First-principles data

ωB97M-V/SMD//B3LYP-D4 run on reaction of the In2O3 model cluster In(OH)2(H2O)-OIn(OH)2(H2O) with two molecules of HF in water that breaks the In–O bond, 3 extra explicit H2O, [etchant] = 1 M (pre-associated), not the lowest path found, metal first coordinates the incoming group (remark: this method missed its lab check; the metal has fewer neighbors than in many solids, so may react far more easily than its film; the metal may hold too few waters; ωB97M-V's barriers on metals are below measured ones; forms with a further bridge, which can be much lower, were left out) finished: Gibbs free energy barrier at 25 °C (largest rise from the reactants or any preceding minimum) = 52.2 kJ mol⁻¹
ωB97M-V/C-PCM//B3LYP-D4 run on aqueous cleavage of the Si-Si bond of SiH2(NH2)-SiH3 (a cluster model of silicon-rich nitride) by water, associative pathway in pure water, 3 extra explicit H2O (remark: this method missed its lab check) finished: Gibbs free energy barrier at 25 °C (largest rise from the reactants or any preceding minimum) = 77.1 kJ mol⁻¹, per-bond log10 TST rate (rate in s⁻¹) in water alone at T = 25 °C = -0.7
LC-ωPBE-D3(BJ)/SMD//B3LYP-D4 run on cleavage of the Si–N bond of the silicon nitride cluster model SiF3-NHSi(NH2)3 by HF in aqueous solution, 3 added explicit waters, c(etchant) = 1 mol/L, along the associative path (remark: this method missed its lab check; another path, with a much lower barrier, may be taken instead; ωB97M-V's Si-N barriers are far below those from measured etch rates) finished: Gibbs free energy barrier at 25 °C (largest rise from the reactants or any preceding minimum) = 44.1 kJ mol⁻¹, log10 k (Eyring, per bond, k in s⁻¹, 25 °C, 1 M etchant) = 5.1
ωB97M-V/SMD//B3LYP-D4 run on Ge–O bond cleavage in GeH(SiH3)2-OH (a cluster model of SiGe) by HCl in aqueous solution, associative reaction path, 1 M etchant as a preformed complex, 3 added explicit waters (remark: this method missed its lab check) finished: Gibbs free energy barrier at 25 °C (largest rise from the reactants or any preceding minimum) = 15.8 kJ mol⁻¹, log10(k_Eyring/s⁻¹) per bond at 25 °C with 1 mol/L pre-associated etchant = 10.0